DFT results

- Al₂SiO₅ glass, reaction Si-O + H2O → Si-OH + H-O of one molecule with one Si-O bond, at one 1.61 Å bond picked as typical, with the attacked Si bonded to 4 O, and the leaving O to 2 Si at an angle of 144° to the bond, in the product: r2SCAN+rVV10 (remark: a learned potential made the glass) Bader charge on the attacked Si atom 3.23 e, Bader charge on the leaving O atom -1.49 e, Bader effective charge of the O atom originating from the molecule -1.48 e, q_Bader(transferred H) 0.66 e
- organosilicate glass (SiCOH) with CH3/Si = 2/3 (Si₂₇C₁₈O₄₅H₅₄ model), reaction Si-CH3 + H2O → Si-OH + CH4 of one molecule with one Si-CH3 bond, at one 1.84 Å bond picked as typical, with the attacked Si bonded to 3 O and 1 C, and the leaving C to 3 H and 1 Si at angles of 109°, 110° and 113° to the bond, before the molecule comes: r2SCAN+rVV10 (remark: the glass is a bond-switching model) Bader charge on the attacked Si atom 3.16 e, Bader charge on the leaving C atom -0.77 e
- borophosphosilicate glass with three B and two P to 14 Si (modelled as Si28B6P4O75), reaction Si-O + NH3 → Si-NH2 + H-O of one molecule with one Si-O bond, at one 1.65 Å bond picked for a low product, with the attacked Si bonded to 4 O, and the leaving O to 1 P and 1 Si at an angle of 137° to the bond, before the molecule comes: r2SCAN+rVV10 (remark: the glass is a bond-switching model) Bader charge on the attacked Si atom 3.27 e, Bader charge on the leaving O atom -1.59 e
- hybrid organosilica glass (SiCOH) with CH₂ substituted for one in four bridging oxygens (simulation cell Si₃₂C₁₆O₄₈H₃₂), reaction Si-C + H2 → Si-H + H-C of one molecule with one Si-C bond, at one 1.86 Å bond picked as typical, with the attacked Si bonded to 2 O and 2 C, and the leaving C to 2 H and 2 Si at angles of 107°, 110° and 115° to the bond, with the molecule beside it, before it reacts: r2SCAN+rVV10 (remark: the glass is a bond-switching model) Bader charge on the attacked Si atom 3.04 e, Bader charge on the leaving C atom -1.39 e, QTAIM charge of the molecule's attacking H atom -0.01 e, q_Bader(transferred H) 0.00 e
- low-k organosilicate glass (SiCOH) with a 1:3 CH3:Si ratio (Si₃₀C₁₀O₅₅H₃₀ supercell), reaction Si-CH3 + HF → Si-F + CH4 of one molecule with one Si-CH3 bond, at one 1.83 Å bond picked for a low product, with the attacked Si bonded to 3 O and 1 C, and the leaving C to 3 H and 1 Si at angles of 110°, 111° and 112° to the bond, at the transition state: r2SCAN+rVV10 (remark: the glass is a bond-switching model) Bader charge on the attacked Si atom 3.20 e, Bader charge on the leaving C atom -0.71 e, Bader effective charge of the F atom originating from the molecule -0.79 e, q_Bader(transferred H) 0.50 e
- hydrogenated a-Si containing 10 atomic percent hydrogen (represented by H₁₂Si₁₀₈), reaction Si-H + H2O → Si-OH + H2 of one molecule with one Si-H bond, at one 1.5 Å bond picked for a low product, with the attacked Si bonded to 1 H and 3 Si, and the leaving H to 1 Si, with the molecule beside it, before it reacts: r2SCAN+rVV10 (remark: a learned potential made the glass) Bader charge on the attacked Si atom 0.74 e, Bader charge on the leaving H atom -0.62 e, Bader effective charge of the O atom originating from the molecule -1.24 e, q_Bader(transferred H) 0.61 e
- hydrogenated amorphous silicon carbide (SiC:H) with 42% H (modelled as Si40C44H60), reaction Si-H + HF → Si-F + H2 of one molecule with one Si-H bond, at one 1.49 Å bond picked for a low transition state, with the attacked Si bonded to H at 1.49, C at 1.86, C at 1.90 and C at 1.92 Å, and the leaving H to 1 Si, at the transition state: r2SCAN+rVV10 (remark: the glass is a bond-switching model) Bader charge on the attacked Si atom 2.80 e, Bader charge on the leaving H atom -0.44 e, Bader effective charge of the F atom originating from the molecule -0.79 e, q_Bader(transferred H) 0.38 e
- hydrogenated amorphous silicon carbonitride (SiCN:H) with 39% H (modelled as Si36N22C28H54), reaction Si-N + HF → Si-F + H-N of one molecule with one Si-N bond, at one 1.72 Å bond picked as typical, with the attacked Si bonded to 3 N and 1 C, and the leaving N to 1 H and 2 Si at angles of 118° and 128° to the bond, with the molecule beside it, before it reacts: r2SCAN+rVV10 (remark: the glass is a bond-switching model) Bader charge on the attacked Si atom 3.05 e, Bader charge on the leaving N atom -1.97 e, Bader effective charge of the F atom originating from the molecule -0.79 e, q_Bader(transferred H) 0.72 e
- a-SiCN:H (21 at.% H, Si₄₆N₃₂C₂₆H₂₈), reaction Si-N + HF → Si-F + H-N of one molecule with one Si-N bond, at one 1.79 Å bond picked as typical, with the attacked Si bonded to 3 N and 1 C, and the leaving N to 3 Si at angles of 116° and 120° to the bond, with the molecule beside it, before it reacts: r2SCAN+rVV10 (remark: the glass is a bond-switching model) Bader charge on the attacked Si atom 3.01 e, Bader charge on the leaving N atom -2.29 e, Bader effective charge of the F atom originating from the molecule -0.81 e, q_Bader(transferred H) 0.70 e
- Si-rich a-SiN:H with 13 at.% H (Si₅₂N₅₆H₁₆ model), reaction Si-N + H2 → Si-H + H-N of one molecule with one Si-N bond, at one 1.75 Å bond picked as typical, with the attacked Si bonded to 4 N, and the leaving N to 3 Si at angles of 125° and 127° to the bond, in the product: r2SCAN+rVV10 (remark: the glass is a bond-switching model) Bader charge on the attacked Si atom 3.00 e, Bader charge on the leaving N atom -1.97 e, QTAIM charge of the molecule's attacking H atom -0.69 e, q_Bader(transferred H) 0.44 e
- amorphous silicon oxycarbide with 9% C and no H (modelled as Si42C10O64), reaction Si-C + H2 → Si-H + H-C of one molecule with one Si-C bond, at one 2.05 Å bond picked for a low transition state, with the attacked Si bonded to 2 O and 2 C, and the leaving C to 4 Si at angles of 100°, 101° and 113° to the bond, with the molecule beside it, before it reacts: r2SCAN+rVV10 (remark: the glass is a bond-switching model) Bader charge on the attacked Si atom 2.95 e, Bader charge on the leaving C atom -2.66 e, QTAIM charge of the molecule's attacking H atom 0.01 e, q_Bader(transferred H) 0.00 e
- amorphous SiO_x network with stoichiometry x = 1.5 (represented by Si₄₄O₆₆), reaction Si-Si + NH3 → Si-NH2 + H-Si of one molecule with one Si-Si bond, at one 2.42 Å bond picked for a low transition state, with the attacked Si bonded to 2 O and 2 Si, and the leaving Si to 2 O and 2 Si at angles of 101°, 105° and 125° to the bond, before the molecule comes: r2SCAN+rVV10 (remark: the glass is a bond-switching model) Bader charge on the attacked Si atom 1.68 e, Bader charge on the leaving Si atom 1.64 e
- amorphous Si2N2O, reaction Si-N + HBr → Si-Br + H-N of one molecule with one Si-N bond, at one 1.78 Å bond picked as typical, with the attacked Si bonded to 1 O and 3 N, and the leaving N to 3 Si at angles of 123° and 123° to the bond, in the product: r2SCAN+rVV10 (remark: a learned potential made the glass; the molecule splits at another bond first; the attacked bond doesn't fully break) Bader charge on the attacked Si atom 3.01 e, Bader charge on the leaving N atom -1.94 e, Bader effective charge of the Br atom originating from the molecule -0.68 e, q_Bader(transferred H) 0.42 e
- a-SiN:H with 20 at.% H (Si₄₄N₆₂H₂₆ model), reaction Si-H + NH3 → Si-NH2 + H2 of one molecule with one Si-H bond, at one 1.49 Å bond picked for a low product, with the attacked Si bonded to 1 H and 3 N, and the leaving H to 1 Si, with the molecule beside it, before it reacts: r2SCAN+rVV10 (remark: the glass is a bond-switching model) Bader charge on the attacked Si atom 2.99 e, Bader charge on the leaving H atom -0.68 e, Bader effective charge of the N atom originating from the molecule -1.22 e, q_Bader(transferred H) 0.42 e
- a-SiBCN (8 at.% H, Si₂₈B₂₄N₅₄C₈H₁₀ supercell), reaction Si-N + H2O → Si-OH + H-N of one molecule with one Si-N bond, at one 1.84 Å bond picked for a low transition state, with the attacked Si bonded to 4 N, and the leaving N to 3 Si at angles of 108° and 129° to the bond, at the transition state: r2SCAN+rVV10 (remark: the glass is a bond-switching model) Bader charge on the attacked Si atom 3.03 e, Bader charge on the leaving N atom -2.18 e, Bader effective charge of the O atom originating from the molecule -1.38 e, q_Bader(transferred H) 0.66 e
- amorphous Si3N4, reaction Si-N + HF → Si-F + H-N of one molecule with one Si-N bond, at one 1.63 Å bond picked for a low transition state, with the attacked Si bonded to 4 N, and the leaving N to 2 Si at an angle of 113° to the bond, in the product: r2SCAN+rVV10 (remark: a learned potential made the glass; the molecule splits at another bond first; the attacked bond doesn't fully break) Bader charge on the attacked Si atom 3.11 e, Bader charge on the leaving N atom -1.98 e, Bader effective charge of the F atom originating from the molecule -0.88 e, q_Bader(transferred H) 0.45 e
- Hf₂Si₂O₅N₂ glass, reaction Si-N + HF → Si-F + H-N of one molecule with one Si-N bond, at one 1.68 Å bond picked as typical, with the attacked Si bonded to 3 O and 1 N, and the leaving N to 2 Si and 1 Hf at angles of 117° and 121° to the bond, in the product: r2SCAN+rVV10 (remark: a learned potential made the glass; other bonds change too; the molecule splits at another bond first) Bader charge on the attacked Si atom 3.25 e, Bader charge on the leaving N atom -1.74 e, Bader effective charge of the F atom originating from the molecule -0.85 e, q_Bader(transferred H) 0.42 e
- SiO₂ glass, reaction Si-O + HCl → Si-Cl + H-O of one molecule with one Si-O bond, at one 1.61 Å bond picked as typical, with the attacked Si bonded to 4 O, and the leaving O to 2 Si at an angle of 158° to the bond, with the molecule beside it, before it reacts: r2SCAN+rVV10 (remark: a learned potential made the glass) Bader charge on the attacked Si atom 3.27 e, Bader charge on the leaving O atom -1.64 e, Bader effective charge of the Cl atom originating from the molecule -0.34 e, q_Bader(transferred H) 0.34 e
- amorphous Si₃₆F₈O₆₈ representing fluorosilicate glass (SiOF) with 7 at.% F, reaction Si-F + HF → Si-F + HF of one molecule with one Si-F bond, at one 1.59 Å bond picked as typical, with the attacked Si bonded to 1 F and 3 O, and the leaving F to 1 Si, with the molecule beside it, before it reacts: r2SCAN+rVV10 (remark: the glass is a bond-switching model) Bader charge on the attacked Si atom 3.28 e, Bader charge on the leaving F atom -0.85 e, Bader effective charge of the F atom originating from the molecule -0.81 e, q_Bader(transferred H) 0.80 e
- OH-containing amorphous SiO₂ (OH/Si molar ratio 1/6, cell composition Si₃₆O₇₅H₆), reaction Si-OH + HCl → Si-Cl + H2O of one molecule with one Si-OH bond, at one 1.62 Å bond picked for a low product, with the attacked Si bonded to 4 O, and the leaving O to 1 H and 1 Si at an angle of 124° to the bond, at the transition state: r2SCAN+rVV10 (remark: the glass is a bond-switching model) Bader charge on the attacked Si atom 3.22 e, Bader charge on the leaving O atom -1.41 e, Bader effective charge of the Cl atom originating from the molecule -0.72 e, q_Bader(transferred H) 0.67 e
- P-doped amorphous SiO2 (PSG) with eight Si atoms for every P atom (simulation cell Si₃₂P₄O₇₄), reaction Si-O + HCl → Si-Cl + H-O of one molecule with one Si-O bond, at one 1.61 Å bond picked as typical, with the attacked Si bonded to 4 O, and the leaving O to 2 Si at an angle of 158° to the bond, at the transition state: r2SCAN+rVV10 (remark: the glass is a bond-switching model) Bader charge on the attacked Si atom 3.22 e, Bader charge on the leaving O atom -1.51 e, Bader effective charge of the Cl atom originating from the molecule -0.70 e, q_Bader(transferred H) 0.62 e